Simulation summary

RPBE predicts that Ni replacing Ru at the coincidence heterointerface of RuAl(110) and the Si-terminated (111) face of 3C-SiC (one solute atom per 1.64 nm², matched at 13:20 surface cells, rotated by 16.1°, SiC strained by 0.8% and -1.3%) (remark: not checked against measurements; an idealized interface, with no sites tried inside the SiC) has an energy change on moving the solute from a substitutional site in bulk RuAl to the most stable segregation site of -0.18 eV. optB88-vdW//rev-vdW-DF2 gives Mo(N(CH₃)₂)4* → Mo(N(CH₃)₂)3* + N(CH₃)₂* on Si-precovered Mo(110) (11.4 Si nm⁻²) (1.75 nm² cell) (remark: the same calculation in rev-vdW-DF2 missed its lab check on clean surfaces' barriers; includes a transfer of charge that depends on the cell, and is probably overstated; the surface itself rearranges; DFT didn't follow the whole path) an energy barrier for the surface reaction from the adsorbed initial state of 0.35 eV. RPBE//r²SCAN+rVV10 gives the etch step F2(g) → F (on 1 S) + F (on 1 Zn) (F2 breaking its F-F bond) on bare ZnS(110) (zinc-blende phase) (1.22 nm² cell) (remark: not checked against measurements) a ΔE from the separated reactants to the product of -2.83 eV. harmonic transition-state theory on RPBE//rev-vdW-DF2 gives Si₂H₆* → SiH₃SiH₂* + H* over Si-terminated TaSi₂(101̄2) in the presence of 7.9 CH₃ per nm² (1.53 nm² cell) (remark: the layer has a lower arrangement that the search missed; the layer rearranges into a higher form than its reference, and a lower one may exist; the barrier may be too low, as DFT didn't follow the whole path; any barrier to entering the layer is left out) a log10(reaction probability per collision from the gas) at 300 °C, site blocking by the layer ignored of -16.2. HSE06 ΔSCF on r²SCAN+rVV10 geometries gives a Cl atom (bonded to Cu of the surface) of reacted SiHCl3 (split into Cl2HSi (on Cu and O) and Cl (on Cu)) on pristine Cu₂O(111) (coverage 0.81 per nm²) (remark: not checked against measurements; another termination may be more stable; the surface is metastable, as it has a lower form; includes a rearrangement of the slab; other products may be lower) a ΔBE(Cl 2p3/2) vs. Cl bonded to Si in SiHCl₃(g) of -3.49 eV. rev-vdW-DF2 gives the reaction SiCl₄* → SiCl₃* + Cl* on Si-terminated MnP-type RhSi(011) (axes b < a < c) precovered with 12.6 Si per nm² (1.58 nm² cell) (remark: this method missed its lab check on clean surfaces' barriers; the search may have missed a lower arrangement of the layer; the saddle is mainly another motion than the bond's breaking; it binds differently on the clean surface) a TS energy shift, covered minus clean surface, gas-referenced of -0.42 eV. HSE06 on r²SCAN geometries gives an O atom (bonded to 2 Ga and 1 Zn; 3.74 Å from the defect) at interstitial H (charge -1; as a hydroxyl; nearest metals Ga at 2.2 Å, Zn at 2.5 Å, Ga at 2.5 Å, Ga at 2.7 Å and Ga at 3.1 Å) in amorphous oxide of Ga and Zn in the atomic ratio 5:1 (remark: such values missed their lab check; a learned potential made the glass; metals trap two of the electrons; includes a lasting rearrangement of the glass) a ¹⁷O NMR quadrupolar coupling parameter C_Q of -5.04 MHz. PBEsol on HSE06 geometries gives C_Al-Ca_Al in alpha-aluminum oxide (charge -3, spin 1/2, about C1 symmetry, nucleus: Ca with 6 O at 2.06 to 2.40 Å and 1 C at 2.75 Å, part of the defect, 2.75 Å from the atom with the most spin) (remark: the isotropic part lacks core polarization) a ⁴³Ca Fermi-contact hyperfine constant of 0.43 MHz and an anisotropic ⁴³Ca hyperfine constant b (A∥ = a + 2b) of -0.12 MHz. r²SCAN gives an H atom (of a hydroxyl; nearest O at 0.993 and 1.70 Å; its O has Ga at 2.06 Å (which has 5 O), In at 2.12 Å (5 O)) at interstitial H (charge -1; as a hydroxyl; nearest metals Ga at 2.4 Å, In at 2.4 Å, Ga at 2.5 Å, Zn at 2.6 Å and Ga at 2.7 Å) in amorphous In-Ga-Zn oxide (In:Ga:Zn = 1:4:1) (remark: such values missed their lab check, which had only other elements; a learned potential made the glass; metals trap two of the electrons, and in HSE06 such forms are almost never as stable as charge +1) a C_Q(²H) of 0.201 MHz and an asymmetry parameter η of the electric field gradient tensor of 0.15. rev-vdW-DF2 predicts that the reaction AlCl2* → AlCl* + Cl* on Rh(100) has a TS Al···Cl distance (bond cleavage) of 2.38 Å, a rigid-slab imaginary frequency at the first-order saddle point, given as a positive number of 17 1/cm, a Q_ads^TS (Bader, net) of 0.65 e and a ΔZPE‡ (forward) of 0.00 eV. transition-state theory on RPBE predicts that an isolated Pd adatom at a close-packed step edge of Ni(100) (remark: the same calculation in r2SCAN+rVV10 missed its lab check on barriers) has an edge-diffusion jump rate per path along the base of the step at 25 °C of 2.5e+07 s⁻¹, an edge-diffusion jump rate per path along the base of the step at 100 °C of 2.6e+08 s⁻¹, an edge-diffusion jump rate per path along the base of the step at 250 °C of 3.7e+09 s⁻¹ and an edge-diffusion jump rate per path along the base of the step at 400 °C of 1.6e+10 s⁻¹. RPBE//r²SCAN+rVV10 predicts that the etch step *RuO + *O → RuO2(g) (the Ru is an adatom, and takes O from the terrace) on O-covered Ru(101̄0) (9.8 O atoms per nm² on the terrace) (0.92 nm² cell) (remark: not checked against measurements; a structure isn't fully relaxed; its electronic state is in doubt; r2SCAN+rVV10's magnetism here may be an artefact; the open-shell product is less sure) has a desorption energy of the volatile product of 1.08 eV and a desorption energy of the gaseous product from its lowest adsorbed form found of 2.47 eV. r²SCAN+rVV10//rev-vdW-DF2 predicts that a layer of adsorbed CH₃CH(CH₂)CH₃ on the Al/Cu-terminated (101) facet of θ-CuAl₂ (1.41 nm² cell) (remark: not checked against measurements; the surface itself rearranges) has a ΔEf per adsorbate at 5.0 nm^-2 vs. CH₄(g) and H₂(g), mean of 2.46 eV and a ΔEf per adsorbate at 5.7 nm^-2 vs. CH₄(g) and H₂(g), mean of 2.83 eV. r²SCAN predicts that a Ga atom (bonded to 4 O; to 5 O without the defect; 2.31 Å from the defect) at an O vacancy holding one H (charge +1; as H on metal; the missing O was bonded to 2 Ga and 2 Zn; nearest metals Zn at 1.7 Å, Ga at 1.9 Å, Ga at 2.3 Å, Zn at 2.4 Å and Ga at 3.4 Å) in amorphous mixed oxide of indium, gallium and zinc in the atomic proportions 1:3:2 (remark: such values missed their lab check; a learned potential made the glass) has a ⁷¹Ga quadrupolar coupling constant C_Q of 17.6 MHz and an asymmetry parameter η of the electric field gradient tensor of 0.48. r²SCAN gives In_Hf-Si_Hf in monoclinic hafnia (P2₁/c) (charge -1) a Bader charge on a single O atom at 3.1 Å from the defect centre of -1.30 e, a Bader charge on a single O atom at 3.3 Å from the defect centre of -1.33 e, a Bader charge on a single O atom at 3.6 Å from the defect centre of -1.31 e, a Bader charge on a single Hf atom at 3.7 Å from the defect centre of 2.63 e, a Bader charge on a single O atom at 3.8 Å from the defect centre of -1.34 e and a Bader charge on a single O atom at 3.9 Å from the defect centre of -1.29 e. PBE0-D3(BJ)/SMD//B3LYP-D4 with no outer waters predicts that the aqueous conversion of [Ce(C7H5O2)(H2O)7]²⁺ (capped square antiprismatic, doublet, ligand bound by 2 carboxyl O) to [Ce(C7H5O2)(H2O)6]²⁺ (dodecahedral, doublet, ligand bound by 2 carboxyl O) (balanced by liquid water; ligand, in any protonation state: benzoate) (remark: not checked against measurements) has a standard Gibbs free energy change at 25 °C of -1.2 kJ mol⁻¹. harmonic transition-state theory on rev-vdW-DF2 predicts that the elementary step Ir(CH₂CHCH₂)₃* → Ir(CH₂CHCH₂)₂(CH₂CCH₂)* + H* on O-covered Ir(211) with 7.7 preadsorbed O atoms per nm² (1.82 nm² cell) (remark: this method missed its lab check on clean surfaces' barriers; may be too fast, as any rise to the separated fragments isn't counted) has a lg(k_fwd/s⁻¹) at 200 °C of 1.8, a lg(k_fwd/s⁻¹) at 300 °C of 3.6, a lg(k_fwd/s⁻¹) at 400 °C of 4.8 and a log10(reaction probability per collision from the gas) at 300 °C, site blocking by the layer ignored of 0.0. r²SCAN predicts that an additional zinc atom in the amorphous TaB₂ matrix (relaxed from the largest voids, mean over sites) (remark: a learned potential made the glass) has a Bader charge of Zn at rest of 0.31 e, a volume of the Bader basin of Zn at its resting site of 10.5 Å3, a magnetic moment of Zn at rest of 0 Bohr magnetons and a first-neighbour distance of the Zn atom at its local energy minimum of 2.06 Å. PBE0-D3(BJ) predicts that the gas-phase reaction [Ca(NH2)2]2 → 2 Ca(NH2)2 (remark: not checked against measurements) has a ΔrS(298 K, 1 bar) of 188 J/(mol K). LAK on r²SCAN geometries gives an O atom (bonded to 2 In, 1 Ga and 1 Zn; 3.87 Å from the defect) at an O vacancy with one H 2.1 Å away (charge -1; as H on metal; the missing O was bonded to 2 In and 1 Ga; the metals nearest to the vacant site are Ga at 1.5 Å, In at 1.7 Å, In at 2.3 Å, Ga at 3.8 Å and In at 3.9 Å) in amorphous mixed oxide of indium, gallium and zinc in the atomic proportions 2:1:1 (remark: such values missed their lab check; a learned potential made the glass; metals trap two of the electrons, and in HSE06 such forms are almost never as stable as charge +1) a ¹⁷O NMR quadrupolar coupling parameter C_Q of 2.07 MHz. LAK on r²SCAN+rVV10 geometries predicts that HfS₂:Cl (space group P-3m1) with Cl substituting 2.08% of S, [Cl_S] = 6.2×10²⁰ cm⁻³ (bulk layered crystal, periodic array of neutral dopants, at the undoped r2SCAN+rVV10 lattice, no spin-orbit coupling) (remark: not checked against measurements) has a ratio of doped to pristine band group velocity at the Fermi level, with supercell folding corrected for of 0.96, a Bloch character of the unfolded band at the Fermi energy of 86 %, a Cl character of the band at the Fermi surface of 0.3 % and a contribution of the replaced host atom to the band at the Fermi surface before doping of 0.4 %. PBEsol ΔSCF on r²SCAN+rVV10 geometries predicts that a surface Ni atom (bonded to 5 Si, and to I of the adsorbate; 0.3 Å above the adsorbate-free surface's top heavy atom) beside intact adsorbed HI on clean NiSi(010) slab (Miller indices referred to the Pnma cell with b shortest) (coverage 0.89 per nm²) (remark: its lab check passed, but had no case like this; the thin slab distorts; the surface is metastable, as it has a lower form; at best metastable, as a reacted form is lower) has a binding energy offset of the nickel 2p3/2 photoemission peak from the substrate's own peak of -0.92 eV. r²SCAN on HSE06 geometries predicts that Al on Zr's site next to N on O's site in HfZrO4 (Pc) (polar orthorhombic phase, Hf and Zr in alternate (001) planes, charge +1, spin 1/2, on the O site with 1 Hf and 2 Zr at a mean 2.11 Å, about C1 symmetry, nucleus: O with 1 N at 1.41 Å, 1 Zr at 2.16 Å and 1 Hf at 2.26 Å, 1.41 Å from the atom with the most spin) (remark: in a test radical the isotropic part was over 25% off the all-electron value) has an a_iso(¹⁷O) of -18.1 MHz and an anisotropic ¹⁷O hyperfine coupling constant b (A∥ = a + 2b) of -18.2 MHz. rev-vdW-DF2 gives the step MoI₄* + SiI₃* → MoI₃* + SiI₄* on the Mo/Si-terminated (110) facet of tetragonal MoSi₂ (remark: this method puts whole depositions too far uphill) a reaction energy with each species adsorbed separately of 1.16 eV.